Compound  Symmetry  System  Method  Remark  Result
pseudomorphic Si0.5Ge0.5/Si(001)  -  Ge vacancy (charge -1; spin moment 1 μB; 3.5 Å into the Si0.5Ge0.5 from the interface; nearest its centre are Si at 1.9 Å, Si at 2.0 Å and Ge at 2.0 Å) in a stack  PBEsol on HSE06 geometries  atoms' shifts narrowly missed their lab check; one small model of the interface  Ge 2p ΔBE due to the defect (initial state, single atom, r = 3.7 Å from the defect centre) -0.24 eV; initial-state ΔBE(Ge 2p) due to the defect (avg. of 3 atoms, 3.8 Å from defect center) -0.24 eV; Si 2p ΔBE due to the defect (initial state, single atom, r = 3.8 Å from the defect centre) -0.25 eV; Si 2p ΔBE due to the defect (initial state, single atom, r = 3.9 Å from the defect centre) -0.33 eV; initial-state ΔBE(Ge 2p) due to the defect (avg. of 2 atoms, 3.9 Å from defect center) -0.31 eV; Si 2p ΔBE due to the defect (initial state, single atom, r = 4.0 Å from the defect centre) -0.35 eV
alpha-aluminum(III) oxide  -  magnesium substitutional on aluminum next to a zinc substitutional on aluminum (MgAl–ZnAl), charge 0, spin 1, about C1 symmetry, nucleus: Al with 6 O at 1.83 to 2.01 Å, 1.84 Å from the atom with the most spin  r2SCAN on HSE06 geometries  -  ²⁷Al nuclear quadrupole coupling constant (NQCC) 3.00 MHz; spin density integrated over the atom's Voronoi cell -0.006 electrons
amorphous gallium-zinc oxide (2:1 Ga:Zn)  -  Ga atom (bonded to 4 O; 3.26 Å from the defect) at interstitial H (charge -1; as H on metal; nearest metals Ga at 1.6 Å, Zn at 1.8 Å, Ga at 2.9 Å, Ga at 3.2 Å and Zn at 3.2 Å)  HSE06 on r2SCAN geometries  such values missed their lab check; a learned potential made the glass; usually not the lowest form at this charge  gallium-71 quadrupolar coupling C_Q 10.2 MHz
gas-phase reaction Hf(MeCp)2(CH3)2 + SiF(OH)(OSiH3)2 → Hf(OSiF(OSiH3)2)(MeCp)2(CH3) + CH4  -  second reactant: a molecular model of a silanol beside a fluoride; surface modeled: silica  r2SCAN-D4//ωB97X-D3(BJ)  not checked against measurements  ΔH_rxn at 298 K -218.8 kJ/mol
prereaction complex for the ligand exchange TaH3Br2(g) + SiH4(g) → TaH4Br(g) + SiH3Br(g)  -  spin multiplicity 1  ωB97X-D3(BJ)  -  MBO of the extra H–Si bond between the two reactants 0.19; Σq_Hirshfeld (atoms of reactant 1) -0.19 e
amorphous 3:2:1 indium-gallium-zinc oxide  -  O atom (bonded to 2 In and 2 Ga; 2.72 Å from the defect) at an O vacancy holding two H (charge 0; as two H on metals; the missing O was bonded to 2 In, 1 Ga and 1 Zn; nearest metals Zn at 1.7 Å, Ga at 2.0 Å, In at 2.8 Å, In at 2.8 Å and In at 3.2 Å)  HSE06 on r2SCAN geometries  such values missed their lab check; a learned potential made the glass; includes a lasting rearrangement of the glass  nuclear quadrupole coupling constant C_Q of ¹⁷O -2.37 MHz
carborundum (SiC)  #186  magnesium replacing silicon at the carbon-core 30° Shockley partial basal dislocation, 4H polytype, Burgers vector 1/3⟨1-100⟩, line along ⟨11-20⟩, glide plane (0001), core structure: glide set, with its core atoms paired along the line, one defect per 12.3 Å of line  r2SCAN  this method missed its lab check in Si  defect–dislocation binding energy at E_F = E_V + 0.44 eV, positive for attraction 1.54 eV; defect–dislocation binding energy at E_F = E_V + 1.85 eV, positive for attraction 0.76 eV
gas-phase dissociation Nb(O)HEt2⁻ (rearranged) → Nb(O)HEt + C2H5⁻  -  -  ωB97M-V//ωB97X-D3(BJ)  not checked against measurements  dissociation energy at 0 K 3.88 eV
Ga3AlP4  #215  barium substitutional on aluminum (BaAl), atomically ordered alloy  HSE06  this charge state isn't settled  r_min(Ba–P), charge state q = +2 2.93 Å; Ba dopant offset from the lattice site at q = +2 0.99 Å
amorphous indium-gallium oxide (1:2 In:Ga)  -  In atom (neighbours O at 2.04, 2.07, 2.13, 2.23, 2.33 and 2.59 Å; nearest metal Ga at 3.15 Å; 2.71 Å from the defect) at interstitial H (charge +1; as a hydroxyl; nearest metals Ga at 2.5 Å, Ga at 2.7 Å, Ga at 2.7 Å, In at 2.7 Å and Ga at 3.3 Å)  HSE06 on r2SCAN geometries  such values missed their lab check, which had only other elements; a learned potential made the glass; the sign means little, as η is near 1  ¹¹⁵In quadrupole coupling C_Q (eQV_zz/h) 403 MHz; quadrupolar asymmetry parameter η_Q 0.95
amorphous 1:4:1 indium-gallium-zinc oxide  -  Ga atom (bonded to 5 O; to 4 O without the defect; 3.71 Å from the defect) at an O vacancy holding two H (charge +2; as one H on metal and a hydroxyl; the missing O was bonded to 2 Ga and 1 Zn; nearest metals Ga at 1.8 Å, Ga at 1.9 Å, Zn at 2.6 Å, Ga at 2.9 Å and Ga at 3.7 Å)  LAK on r2SCAN geometries  such values missed their lab check; a learned potential made the glass  gallium-71 quadrupolar coupling C_Q 17.8 MHz
missing oxygen atom in amorphous In-Sn oxide with an In-to-Sn atomic ratio of 9:1  -  site average  r2SCAN  a learned potential made the glass; not checked against measurements; the RPA puts such levels lower in energy; some of its traps are shallow in r2SCAN, and may ionise in a larger cell; leaves out sites that trap nothing; at some sites another trap is over 1 eV lower  (0/2+) charge transition level below the CBM -1.12 eV; position of the +2/0 charge-state transition below the conduction band bottom, once each charge state has taken any downhill hop -1.28 eV; ε(+2/0) below the CBM, with both charge states at the same site -0.74 eV
platinum (Pt)  #225  (5 -1 1)-oriented surface, unreconstructed (100) vicinal  RPBE on rescaled PBEsol geometries  not checked against measurements  work function 5.50 eV
α-cristobalite SiO2(101) surface with 4.9 single silanol groups per nm²  -  gain peak (mostly the O-H stretch of OH bonded to Si) in the infrared difference spectrum (after less before, reacting groups only, field normal to the surface, 20 cm-1 line width) of the step O-HfBr3* + H → O-HfBr2* + HBr (earlier: HfBr4 binds at O-H and loses Br as HBr), cell area 1.6 nm²  r2SCAN+rVV10  not checked against measurements; the product may have lower forms  integrated absorption intensity A gained per cell, as for one IR line of equal height 45 km/mol
gaseous Ni(allyl)(hfac)⁻  -  doublet, anion of: (allyl)(hexafluoroacetylacetonato)nickel  PBE0-D3(BJ)//ωB97X-D3(BJ)  -  electronic energy of the quartet relative to the doublet 0.38 eV
gallium monoarsenide (GaAs)  -  selenium substitutional on arsenic next to a gallium-site vacancy (SeAs–VGa), charge -1, spin 1/2, about Cs symmetry, nucleus: Ga with 4 As at 2.43 to 2.48 Å, 2.43 Å from the atom with the most spin, mean of 2 alike  HSE06  probably depends on the cell's size  spin density integrated over the atom's Voronoi cell 0.008 electrons; PAW-sphere s spin population of the atom -0.002 electrons; local p-channel spin population (PAW-sphere projection) 0.002 electrons; d contribution to the site's PAW-sphere spin magnetisation 0.004 electrons
Si(100)-(2×1), with one H on each dimer atom  -  etch step H2O2(g) → H2O (near the surface, with no covalent bond to it) + O (on the site's neighbour Si and a further Si), with the surface's Si-Si and P-Si parted (the first reaction of H2O2 near the Si-Si back bond of (*Si)2(*SiH)SiH; doped with P; P in place of a subsurface Si, two bonds from the site), 1.18 nm² cell  r2SCAN+rVV10  for very heavy doping, and the dopant's effect is uncertain by about 0.1 eV  out-of-plane dipole change per cell with the reaction products still adsorbed (relative to the surface before reaction, positive outwards) -0.36 e Å
zinc blende AlN with Ga on 4.17% of the cation sites and Gd on 4.17% of the cation sites  -  stress-free, one quasi-random Al44Ga2Gd2N48 cell  PBEsol  not checked against measurements  energy relative to the wurtzite-type (B4) structure 45.7 meV per formula unit
AlEt3 adsorbed on GaN(0001), with OH on three in four of the top Ga atoms and H2O on the rest  -  coverage 0.95 per nm², intact  r2SCAN+rVV10  the slab has an unscreened polarization field; the surface is metastable, as it has a lower form; at best metastable, as a reacted form is lower in r2SCAN+rVV10  energy cost of deforming the surface to its adsorbed geometry 0.49 eV; energy cost of distorting the adsorbate from its free geometry to its adsorbed geometry 0.85 eV; interaction energy (E_int) of the distorted fragments, adsorbate and surface -2.67 eV; nonlocal vdW term of the adsorption energy -0.54 eV
amorphous-phase Y2Si2O7  -  reaction Si-O + HF → Si-F + H-O of one molecule with one Si-O bond, at one 1.65 Å bond picked for a low product, with the attacked Si bonded to 4 O, and the leaving O to 1 Si and 2 Y at angles of 92° and 122° to the bond, in the product  r2SCAN+rVV10  a learned potential made the glass; other bonds change too; the molecule falls apart with no barrier  Bader charge on Si at the site of attack 3.22 e; atoms-in-molecules (AIM) net charge of the leaving oxygen -1.37 e; atoms-in-molecules (AIM) net charge of the molecule's fluorine -0.88 e; Bader charge on the transferred H atom 0.63 e
monoclinic hafnium(IV) oxide  -  barium substitutional on hafnium next to a barium substitutional on hafnium (BaHf–BaHf), q = 0, 3-fold coordinated O site, host O–Hf bond lengths 2.04–2.14 Å  r2SCAN  such values missed their lab check  initial-state E_B(defective) − E_B(pristine) for O 1s, averaged over 2 atoms 2.1 Å from the defect center 2.29 eV; initial-state E_B(defective) − E_B(pristine) for O 1s, averaged over 2 atoms 2.7 Å from the defect center -0.75 eV; initial-state E_B(defective) − E_B(pristine) for O 1s, averaged over 2 atoms 3.3 Å from the defect center 2.15 eV; initial-state E_B(defective) − E_B(pristine) for O 1s, averaged over 2 atoms 3.7 Å from the defect center -0.37 eV; initial-state E_B(defective) − E_B(pristine) for O 1s, averaged over 2 atoms 4.4 Å from the defect center -0.08 eV; initial-state E_B(defective) − E_B(pristine) for O 1s, averaged over 2 atoms 5.7 Å from the defect center 0.63 eV
the reaction HCOOH* → HCOO* + H* on Ru(0001) precovered with 1.3 (Cp) per nm²  -  1.59 nm² cell  harmonic transition-state theory on optB88-vdW//rev-vdW-DF2  the same calculation in rev-vdW-DF2 missed its lab check on clean surfaces' barriers; any barrier to entering the layer is left out  log10 of the reactive sticking probability at 300 °C, assuming no blocking by the layer 0.0
bare La2O3(0001) in its hexagonal polymorph  -  ordered monolayer of the carboxylic acid C7H6O2 (R-COOH → RCOO* + H*, R = phenyl, H* on a surface anion), grafting density 3.74 molecules/nm², 2 per simulation cell  r2SCAN+rVV10 on rev-vdW-DF2 geometries  this kind of calculation missed its lab check; such changes were mostly too negative; includes a rearrangement of the surface  ΔΦ (vacuum level shift, no band bending) -1.24 eV
an O vacancy in amorphous In-Sb oxide (In:Sb = 5:1)  -  -  DD-PBE0  a learned potential made the glass; not checked against measurements; some of its traps are shallow in r2SCAN, and may ionise in a larger cell; leaves out sites that trap nothing; at some sites another trap is over 1 eV lower  std. dev. of the charge-state transition level ε(+2/0) over sites 0.36 eV; site-to-site standard deviation of the +2/0 thermodynamic transition level, allowing any energy-lowering hop in each charge state 0.35 eV; SD over sites of the +2/0 charge transition level, without a site change between charge states 0.24 eV
an O vacancy with added 2 H near the interface of amorphous HfO2 on amorphous SiO2  -  2.0 Å into the amorphous HfO2 from interface 1  r2SCAN  one site in one model; the defect moves or rebonds away from this site; a lower structure may be missing; the passivant doesn't stay bonded at the defect; an unsure charge correction; not checked against measurements  BE (positive if bound) vs. 2 separate interstitial H 3.8 Å into a-HfO2, E_F set at the a-HfO2 VBM -1.84 eV
CH2CCHC(a) → CH2C(a) + CHC(a) on carbon-precovered iridium (111) at 3.9 C nm⁻²  -  surface cell area 1.03 nm²  optB88-vdW//rev-vdW-DF2  the same calculation in rev-vdW-DF2 missed its lab check on clean surfaces' barriers; the layer rearranges into a higher form than its reference, and a lower one may exist; the search may have missed a lower arrangement of the layer  E_TS − E_IS, with the adsorbed reactant as initial state 1.64 eV; activation barrier for the back reaction starting from separately adsorbed products 1.01 eV; transition-state destabilisation relative to the clean surface, both energies referenced to the gas (positive = less stable) 1.00 eV
Nb on Mo's site beside F on S's site in free-standing monolayer 2H-MoS2  -  -  r2SCAN+rVV10  a lower bound, as the guest's own compounds aren't counted; not checked against measurements  charge-neutral defect formation energy for molybdenum-rich growth, with niobium from the body-centered cubic metal and fluorine from F2 gas -4.06 eV; charge-neutral defect formation energy for sulfur-rich growth, with niobium from the body-centered cubic metal and fluorine from F2 gas -5.44 eV
dissociation of adsorbed H2O into adsorbed OH and H on Mo(321) with 1.2 preadsorbed ethylbenzene molecules per nm²  -  1.67 nm² cell, PhEt: ethylbenzene  RPBE//rev-vdW-DF2  not checked against measurements  ΔE_r (each adsorbed species calculated separately) -1.68 eV
amorphous gallium-zinc oxide (1:2 Ga:Zn)  -  Zn atom (with a share of the trapped electrons; neighbours O at 2.00, 2.01 and 2.03 Å; nearest metal Zn at 2.53 Å; 4.54 Å from the defect) at interstitial H (charge -1; as a hydroxyl; nearest metals Zn at 2.4 Å, Ga at 2.6 Å, Zn at 2.6 Å, Ga at 2.6 Å and Zn at 3.0 Å)  LAK on r2SCAN geometries  such values missed their lab check; a learned potential made the glass; metals trap two of the electrons, and in HSE06 such forms are almost never as stable as charge +1  zinc-67 quadrupolar coupling C_Q 13.6 MHz; quadrupolar asymmetry parameter η_Q 0.80
Ca,Ta-codoped polar orthorhombic Hf0.5Zr0.5O2 (Pca2₁) with 3.12% Ca and 6.25% Ta on the cation sites  -  unstressed, one Zr15Hf14Ta2CaO64 SQS, +P to −P along the lowest unconstrained path located, 32 f.u. switched  r2SCAN  not checked against measurements  energy barrier to polarisation reversal, ΔE_b 55.4 meV per formula unit
S-treated OSi2≡Si dangling bond near the interface of the HfO2/SiO2 bilayer on Si(001)  -  in the silicon, 0.6 Å away from interface 1 with SiO2, top (001) face  HSE06  one site in one model; the passivant also bonds to other atoms; its rebonding leaves an atom further out short of a bond  net spin magnetic moment in charge state 0 1 μB; nearest-neighbor distance of the S atom, to Si, charge state 0 2.158 Å; partial charge of the sulfur atom from intrinsic atomic orbitals, charge state 0 -0.41 e; max. Hirshfeld spin per atom (Si, q = 0) 0.60 μB
low-density a-InGaZnO4 (ρ = 5.53 g/cm³)  -  O atom (bonded to 2 In, 1 Ga and 1 Zn; 3.30 Å from the defect) at interstitial H (charge +1; as a hydroxyl; nearest metals In at 2.7 Å, In at 2.8 Å, In at 3.0 Å, Ga at 3.2 Å and Ga at 3.3 Å)  r2SCAN  not checked against measurements; a learned potential made the glass; includes a lasting rearrangement of the glass; without the cell's charged background, about 0.2 eV higher per unit of positive charge; with the core hole its sign may differ  initial-state O 1s core-level binding energy shift relative to the O average in the defect-free film 0.05 eV; initial-state contribution to the O 1s binding energy shift, referenced to the same atom with no defect present 0.78 eV